Computed values

formula	symmetry	system	theory	remark	cation-site adsorption energy of H2O relative to that of NH3 [eV]
YMoO3	Pnma, #62	(100)-oriented surface, on: cation	r²SCAN+U	with the H2O and NH3 split	-0.58